Calculated properties

gaseous SiFBr, name: bromofluorosilylene by binary-encounter-Bethe (BEB) theory on G0W0 levels//ωB97X-D3(BJ) (remark: not checked against measurements) -> electron-impact TICS at 100 eV 7.98 Å², electron-impact TICS at 200 eV 6.23 Å², electron-impact TICS at 500 eV 3.63 Å², electron-impact TICS at 1000 eV 2.19 Å²
gaseous InCl2(OH), name: dichloro(hydroxo)indium by binary-encounter-Bethe (BEB) theory on G0W0 levels//ωB97X-D3(BJ) (remark: not checked against measurements) -> electron-impact TICS at 100 eV 12.2 Å², electron-impact TICS at 200 eV 9.98 Å², electron-impact TICS at 500 eV 6.07 Å², electron-impact TICS at 1000 eV 3.74 Å²
gaseous Mo(tBu)F5, name: (tert-butyl)pentafluoromolybdenum by binary-encounter-Bethe (BEB) theory on G0W0 levels//ωB97X-D3(BJ) (remark: not checked against measurements) -> electron-impact TICS at 100 eV 20.9 Å², electron-impact TICS at 200 eV 18.1 Å², electron-impact TICS at 500 eV 11.4 Å², electron-impact TICS at 1000 eV 7.12 Å²
gaseous SnCl3(OEt), name: trichloro(ethoxo)tin by binary-encounter-Bethe (BEB) theory on G0W0 levels//ωB97X-D3(BJ) (remark: not checked against measurements) -> electron-impact TICS at 100 eV 19.8 Å², electron-impact TICS at 200 eV 15.5 Å², electron-impact TICS at 500 eV 8.97 Å², electron-impact TICS at 1000 eV 5.40 Å²
gaseous GaF2(NH2), name: amidodifluorogallium by binary-encounter-Bethe (BEB) theory on G0W0 levels//ωB97X-D3(BJ) (remark: not checked against measurements) -> electron-impact TICS at 100 eV 7.66 Å², electron-impact TICS at 200 eV 6.94 Å², electron-impact TICS at 500 eV 4.66 Å², electron-impact TICS at 1000 eV 3.02 Å²
gaseous HfF3(NH2), name: amidotrifluorohafnium by binary-encounter-Bethe (BEB) theory on G0W0 levels//ωB97X-D3(BJ) (remark: not checked against measurements) -> electron-impact TICS at 100 eV 9.92 Å², electron-impact TICS at 200 eV 8.78 Å², electron-impact TICS at 500 eV 5.64 Å², electron-impact TICS at 1000 eV 3.55 Å²
gaseous InF3(py), name: trifluoro(pyridine)indium by binary-encounter-Bethe (BEB) theory on G0W0 levels//ωB97X-D3(BJ) (remark: not checked against measurements) -> electron-impact TICS at 100 eV 19.5 Å², electron-impact TICS at 200 eV 16.8 Å², electron-impact TICS at 500 eV 10.6 Å², electron-impact TICS at 1000 eV 6.65 Å²
gaseous Mg(O2CH)2, name: bis(formato)magnesium by binary-encounter-Bethe (BEB) theory on G0W0 levels//ωB97X-D3(BJ) (remark: not checked against measurements) -> electron-impact TICS at 100 eV 11.8 Å², electron-impact TICS at 200 eV 10.1 Å², electron-impact TICS at 500 eV 6.25 Å², electron-impact TICS at 1000 eV 3.88 Å²